DFT results

We ran r2SCAN+rVV10 on sphalerite-type GaN with Sc occupying 50% of the cation sublattice (cell and ions relaxed to zero stress, single Ga24Sc24N48 SQS cell) and found that its volume per cation site is 25.58 Å³.
We ran DFT (r2SCAN) on polar o-phase HfO2:Ce (12.5% of cations) with the Ce atoms clustered on neighbouring sites (polarization flipped uniformly in a stress-free Hf28Ce4O64 cell, polar layers and nonpolar spacers trading roles) (remark: the same calculation in r2SCAN+rVV10 missed its lab check; another path to the same state is lower; real films switch at far lower fields) and found that its intrinsic coercive field from the path's steepest slope (forward) is 12.8 MV/cm and its intrinsic coercive field from the path's steepest slope (backward) is 10.0 MV/cm.
We ran B3LYP-D4/C-PCM on the second transition state in the aqueous cleavage of the B-O bond of [B(OH)3-OSiH3]⁻ (a cluster model of borosilicate glass) by OH⁻ (3 further explicit waters, etchant at 1 mol/L, dissociative path; at this point: B-O forms) (remark: continuum solvation is poor at so high a charge) and found that its B-O distance (bond to the leaving group) is 3.501 Å, its magnitude of the imaginary frequency is 222 cm-1, its B-O distance (forming bond) is 2.233 Å and its angle between the forming bond and the bond to the leaving group is 85 degrees.
When the reaction Si3H8(g) → Si3H7* + H* (dissociative adsorption) at two bonded surface atoms (bare Si and bare Si) on otherwise H-covered Si(110) (1.25 nm² cell) is calculated with r2SCAN+rVV10 (remark: its k-points omit Γ, so the gap may be too wide), the highest occupied level of the slab (before the step, relative to vacuum) is -5.14 eV and the lowest unoccupied level of the slab (before the step, relative to vacuum) is -4.16 eV.
We ran DFT (r2SCAN) on interstitial Na in a-SiN:H with 20 at.% H (q = +1, ensemble mean over amorphous models, lowest-energy site in each) (remark: the glass is a bond-switching model; the guest binds to a flaw of the glass in some cells) and found that its Bader charge of Na is 0.89 e and its net spin moment is 0 μB.
We ran r2SCAN+rVV10 on the band of the scissor of NH2 bonded to Ga (6 modes per cell) on (10-10) surface of GaN with one NH2 group bonded to each outermost gallium and one hydrogen atom to each outermost nitrogen (1.0 nm² supercell) and found that its harmonic wavenumber (intensity-weighted mean) is 1554 cm-1 and its harmonic wavenumber with D in place of H is 1143 cm-1.
When gaseous SiH(OMe) (name: hydrido(methoxo)silicon) is calculated with binary-encounter-Bethe (BEB) theory on Hartree-Fock orbitals with an ωB97M-V threshold (remark: not checked against measurements), the total electron-impact ionization cross section at 70 eV is 7.98 Å², the total electron-impact ionization cross section at 100 eV is 7.68 Å², the total electron-impact ionization cross section at 200 eV is 6.03 Å², the total electron-impact ionization cross section at 500 eV is 3.51 Å² and the total electron-impact ionization cross section at 1000 eV is 2.12 Å².
We ran DFT-PBEsol on a single Ni adatom on a free monolayer of MoS2, with one top S in 16 missing (not reacted with the substrate) (remark: the same calculation in r2SCAN+rVV10 missed its lab check) and found that its binding energy against the free atom (positive if bound) is 4.87 eV.